According to PBEsol ΔSCF on r2SCAN+rVV10 geometries, a surface Ti atom (bonded to 5 O, and to O of the adsorbate; 0.7 Å below the adsorbate-free surface's top heavy atom) beside intact adsorbed H2O2 on clean (101)-oriented anatase-type TiO2 surface (coverage 0.86 per nm²) (remark: less sure for a transition metal in a compound) has a Ti 2p3/2 binding energy shift relative to the substrate peak of 0.01 eV.
According to RPBE ΔSCF on r2SCAN+rVV10 geometries, a surface Ti atom (bonded to H and 5 N; 0.1 Å below the adsorbate-free surface's top heavy atom) beside reacted SiH3Cl (split into SiH3 (on N and Ti) and Cl (on Ti)) on bare TiN(100) surface (coverage 0.86 per nm²) (remark: its lab check passed, but had no case like this; other products may be lower) has a Ti 2p3/2 binding energy shift relative to the substrate peak of -0.06 eV.